Calculated properties

C2Ge2Si3Ta in Pm, P = 20 GPa by LAK → N(E) within ~0.2 eV of EF 0.214 states/eV per atom